Simulation summary

* Ge-H scission by HF2⁻ (aq., Ge(GeH3)2(SiH3)-H cluster for SiGe), 3 further explicit waters, etchant at 1 mol/L, direct path with no adduct: LC-ωPBE-D3(BJ)/SMD//B3LYP-D4 (remark: this method missed its lab check; the change with temperature is unreliable; ωB97M-V's barriers for Ge and SiGe are far above those from measured etch rates) log10(k_Eyring/s⁻¹) per bond at 80 °C with 1 mol/L etchant -9.7